Simulation summary

Compound	Case	Method	Remark	Result
a-Ga-Zn-O (cation ratio Ga:Zn = 1:2)	Ga atom (bonded to 4 O at 1.80 to 1.88 Å) (the higher in coupling of 2 such), defect-free, melt-quenched sample 3	r²SCAN with semicore states	such values missed their lab check; a learned potential made the glass	C_Q (e²qQ/h) of ⁷¹Ga -10.4 MHz
a-Ga-Zn-O (cation ratio Ga:Zn = 1:1)	Ga atom (bonded to 4 O at 1.82 to 1.89 Å) (the higher in coupling of 2 such), defect-free, melt-quenched sample 7	r²SCAN with semicore states	such values missed their lab check; a learned potential made the glass	C_Q (e²qQ/h) of ⁷¹Ga -13.8 MHz
amorphous In-Ga oxide (In:Ga = 1:5)	Ga atom (bonded to 4 O; 3.91 Å from the defect) at interstitial H (charge -1; as H on metal; nearest metals Ga at 1.5 Å, Ga at 2.6 Å, Ga at 2.7 Å, In at 2.8 Å and Ga at 3.1 Å)	r2SCAN meta-GGA	such values missed their lab check; a learned potential made the glass; usually not the lowest form at this charge; includes a lasting rearrangement of the glass	C_Q (e²qQ/h) of ⁷¹Ga 31.4 MHz; quadrupolar asymmetry 0.62
amorphous-phase Ga₂O₃	Ga atom (bonded to 4 O; 2.49 Å from the defect) at interstitial H (charge -1; as H on metal; nearest metals Ga at 1.6 Å, Ga at 2.5 Å, Ga at 3.0 Å, Ga at 3.2 Å and Ga at 3.3 Å)	r2SCAN meta-GGA	such values missed their lab check; a learned potential made the glass; usually not the lowest form at this charge; includes a lasting rearrangement of the glass	C_Q (e²qQ/h) of ⁷¹Ga -19.3 MHz; quadrupolar asymmetry 0.20
a-In-Ga-O (cation ratio In:Ga = 2:1)	Ga atom (bonded to 5 O; 3.90 Å from the defect) at an O vacancy holding one H (charge -1; as H on metal; the missing O was bonded to 2 In and 1 Ga; nearest metals Ga at 1.9 Å, In at 2.1 Å, In at 2.3 Å, In at 3.2 Å and Ga at 3.3 Å)	LAK on r²SCAN geometries	such values missed their lab check; a learned potential made the glass; metals trap two of the electrons, and in HSE06 such forms are almost never as stable as charge +1	C_Q (e²qQ/h) of ⁷¹Ga -11.9 MHz
a-In-Ga-O (cation ratio In:Ga = 1:2)	Ga atom (bonded to 6 O; 3.73 Å from the defect) at an O vacancy (charge 0; the missing O was bonded to 1 In and 2 Ga; nearest metals Ga at 1.6 Å, In at 1.7 Å, Ga at 1.9 Å, Ga at 3.0 Å and Ga at 3.4 Å)	r2SCAN meta-GGA	such values missed their lab check; a learned potential made the glass	C_Q (e²qQ/h) of ⁷¹Ga 6.7 MHz; quadrupolar asymmetry 0.81
a-Ga-Zn-O (cation ratio Ga:Zn = 2:1)	Ga atom (bonded to 4 O; 3.90 Å from the defect) at interstitial H (charge -1; as H on metal; nearest metals Ga at 1.5 Å, Ga at 3.3 Å, Zn at 3.3 Å, Ga at 3.3 Å and Ga at 3.4 Å)	HSE06 on r²SCAN geometries	such values missed their lab check; a learned potential made the glass; usually not the lowest form at this charge; includes a lasting rearrangement of the glass	C_Q (e²qQ/h) of ⁷¹Ga 19.9 MHz
amorphous indium gallium zinc oxide with an atomic ratio of In:Ga:Zn = 1:3:2	Ga atom (with a share of the trapped electrons; neighbours O at 1.87, 1.88 and 1.92 Å; nearest metal Ga at 2.39 Å; 1.69 Å from the defect) at an O vacancy (charge 0; the missing O was bonded to 2 Ga and 1 Zn; nearest metals Ga at 1.7 Å, Ga at 1.7 Å, Zn at 2.8 Å, Ga at 3.2 Å and Ga at 3.3 Å)	LAK on r²SCAN geometries	such values missed their lab check; a learned potential made the glass	C_Q (e²qQ/h) of ⁷¹Ga -23.1 MHz; quadrupolar asymmetry 0.06
amorphous Ga-Zn oxide (Ga:Zn = 5:1)	Ga atom (neighbours O at 1.79, 1.83 and 1.83 Å; H at 1.59 Å; nearest metal Ga at 3.08 Å; 1.59 Å from the defect) at an O vacancy with two H 2.7 and 4.2 Å away (charge +2; as one H on metal and a hydroxyl; the missing O was bonded to 3 Ga; the metals nearest to the vacant site are Ga at 2.0 Å, Ga at 2.1 Å, Ga at 2.4 Å, Ga at 2.8 Å and Ga at 3.4 Å)	LAK on r²SCAN geometries	such values missed their lab check; a learned potential made the glass	C_Q (e²qQ/h) of ⁷¹Ga 13.4 MHz; quadrupolar asymmetry 0.49
amorphous indium gallium zinc oxide with an atomic ratio of In:Ga:Zn = 1:2:1	Ga atom (bonded to 5 O; 3.50 Å from the defect) at interstitial H (charge -1; as a hydroxyl; nearest metals Zn at 2.3 Å, Zn at 2.4 Å, Zn at 2.6 Å, Ga at 2.8 Å and Ga at 3.5 Å)	LAK on r²SCAN geometries	such values missed their lab check; a learned potential made the glass; metals trap two of the electrons, and in HSE06 such forms are almost never as stable as charge +1; includes a lasting rearrangement of the glass	C_Q (e²qQ/h) of ⁷¹Ga -18.4 MHz
amorphous In-Ga-Zn oxide (In:Ga:Zn = 2:3:1)	Ga atom (bonded to 4 O at 1.84 to 1.90 Å) (the higher in coupling of 2 such), defect-free, quenched sample 6	LAK on r²SCAN geometries	such values missed their lab check; a learned potential made the glass	C_Q (e²qQ/h) of ⁷¹Ga 14.0 MHz
amorphous indium gallium zinc oxide with an atomic ratio of In:Ga:Zn = 4:1:1	Ga atom (bonded to 4 O at 1.79 to 1.96 Å), defect-free, melt-quenched sample 7	r²SCAN with semicore states	such values missed their lab check; a learned potential made the glass	C_Q (e²qQ/h) of ⁷¹Ga -35.8 MHz
amorphous indium gallium zinc oxide with an atomic ratio of In:Ga:Zn = 3:2:1	Ga atom (bonded to 5 O; to 6 O without the defect; 3.68 Å from the defect) at interstitial H (charge -1; as H on metal; nearest metals Ga at 1.7 Å, In at 2.1 Å, In at 2.1 Å, In at 2.9 Å and Ga at 3.2 Å)	LAK on r²SCAN geometries	such values missed their lab check; a learned potential made the glass; usually not the lowest form at this charge	C_Q (e²qQ/h) of ⁷¹Ga -17.7 MHz
a-In-Ga-O (cation ratio In:Ga = 1:1)	Ga atom (bonded to 4 O; 3.90 Å from the defect) at interstitial H (charge -1; as H on metal; nearest metals In at 1.8 Å, In at 2.1 Å, In at 3.1 Å, Ga at 3.3 Å and Ga at 3.3 Å)	r2SCAN meta-GGA	such values missed their lab check; a learned potential made the glass; usually not the lowest form at this charge; includes a lasting rearrangement of the glass	C_Q (e²qQ/h) of ⁷¹Ga 16.3 MHz; quadrupolar asymmetry 0.44
amorphous indium gallium zinc oxide with an atomic ratio of In:Ga:Zn = 2:1:3	Ga atom (bonded to 4 O; to 5 O without the defect; 2.32 Å from the defect) at an O vacancy (charge 0; the missing O was bonded to 1 In, 1 Ga and 2 Zn; nearest metals Zn at 1.6 Å, Zn at 1.6 Å, In at 2.0 Å, Ga at 2.3 Å and Zn at 3.3 Å)	HSE06 on r²SCAN geometries	such values missed their lab check; a learned potential made the glass	C_Q (e²qQ/h) of ⁷¹Ga -24.4 MHz
amorphous indium gallium zinc oxide with an atomic ratio of In:Ga:Zn = 1:3:6	Ga atom (bonded to 4 O; 3.68 Å from the defect) at an O vacancy (charge 0; the missing O was bonded to 2 Ga and 1 Zn; nearest metals Ga at 1.0 Å, Ga at 2.0 Å, Zn at 2.4 Å, Zn at 3.1 Å and Zn at 3.6 Å)	LAK on r²SCAN geometries	such values missed their lab check; a learned potential made the glass	C_Q (e²qQ/h) of ⁷¹Ga -11.8 MHz
amorphous indium gallium zinc oxide with an atomic ratio of In:Ga:Zn = 1:4:1	Ga atom (bonded to 5 O; to 4 O without the defect; 2.94 Å from the defect) at an O vacancy (charge +2; the missing O was bonded to 3 Ga; nearest metals Ga at 2.4 Å, Ga at 2.8 Å, Ga at 2.9 Å, Ga at 3.2 Å and Ga at 3.3 Å)	HSE06 on r²SCAN geometries	such values missed their lab check; a learned potential made the glass; includes a lasting rearrangement of the glass	C_Q (e²qQ/h) of ⁷¹Ga -33.5 MHz
amorphous indium gallium zinc oxide with an atomic ratio of In:Ga:Zn = 4:2:3	Ga atom (neighbours O at 1.81, 1.84 and 1.90 Å; H at 1.59 Å; nearest metal Zn at 2.95 Å; 1.59 Å from the defect) at an O vacancy holding one H (charge -1; as H on metal; the missing O was bonded to 2 In and 1 Ga; nearest metals In at 1.8 Å, In at 1.8 Å, Ga at 2.1 Å, In at 3.1 Å and Ga at 3.2 Å)	LAK on r²SCAN geometries	such values missed their lab check; a learned potential made the glass; it may ionize in a larger cell; metals trap two of the electrons, and in HSE06 such forms are almost never as stable as charge +1	C_Q (e²qQ/h) of ⁷¹Ga 30.3 MHz; quadrupolar asymmetry 0.42
amorphous indium gallium zinc oxide with an atomic ratio of In:Ga:Zn = 2:1:2	Ga atom (bonded to 4 O; 2.31 Å from the defect) at interstitial H (charge -1; as a hydroxyl; nearest metals Ga at 2.3 Å, Zn at 2.4 Å, In at 2.9 Å, Zn at 3.1 Å and In at 3.3 Å)	LAK on r²SCAN geometries	such values missed their lab check; a learned potential made the glass; the structure isn't a minimum in HSE06; metals trap two of the electrons, and in HSE06 such forms are almost never as stable as charge +1; includes a lasting rearrangement of the glass; the sign means little, as η is near 1	C_Q (e²qQ/h) of ⁷¹Ga 7.1 MHz
amorphous indium gallium zinc oxide with an atomic ratio of In:Ga:Zn = 5:1:6	Ga atom (bonded to 4 O; 2.41 Å from the defect) at an O vacancy (charge +2; the missing O was bonded to 1 In, 1 Ga and 2 Zn; nearest metals Zn at 1.9 Å, Zn at 2.2 Å, Ga at 2.4 Å, In at 2.6 Å and Zn at 3.1 Å)	HSE06 on r²SCAN geometries	such values missed their lab check; a learned potential made the glass	C_Q (e²qQ/h) of ⁷¹Ga 12.2 MHz
amorphous indium gallium zinc oxide with an atomic ratio of In:Ga:Zn = 2:1:1	Ga atom (bonded to 5 O; 3.51 Å from the defect) at interstitial H (charge -1; as H on metal; nearest metals In at 1.8 Å, In at 1.9 Å, Zn at 2.7 Å, Zn at 3.0 Å and In at 3.2 Å)	HSE06 on r²SCAN geometries	such values missed their lab check; a learned potential made the glass; usually not the lowest form at this charge	C_Q (e²qQ/h) of ⁷¹Ga -11.4 MHz
amorphous InGaZnO₄ with a low mass density of 4.75 g cm⁻³	Ga atom (neighbours O at 1.84, 1.87 and 1.88 Å; H at 1.61 Å; nearest metal Zn at 3.18 Å; 1.61 Å from the defect) at an O vacancy holding two H (charge 0; as two H on metals; the missing O was bonded to 2 In, 1 Ga and 1 Zn; nearest metals In at 2.0 Å, Ga at 2.3 Å, Zn at 2.6 Å, In at 2.6 Å and Zn at 3.5 Å)	LAK on r²SCAN geometries	such values missed their lab check; a learned potential made the glass; includes a lasting rearrangement of the glass	C_Q (e²qQ/h) of ⁷¹Ga 11.0 MHz; quadrupolar asymmetry 0.66
amorphous In-Ga-Zn oxide (In:Ga:Zn = 1:1:2)	Ga atom (bonded to 4 O; 3.07 Å from the defect) at an O vacancy with one H 2.1 Å away (charge -1; as H on metal; the missing O was bonded to 2 Ga and 1 Zn; the metals nearest to the vacant site are Ga at 1.4 Å, Ga at 1.4 Å, Zn at 2.1 Å, In at 3.1 Å and Zn at 3.1 Å)	HSE06 on r²SCAN geometries	such values missed their lab check; a learned potential made the glass; metals trap two of the electrons, and in HSE06 such forms are almost never as stable as charge +1; the sign means little, as η is near 1	C_Q (e²qQ/h) of ⁷¹Ga 13.3 MHz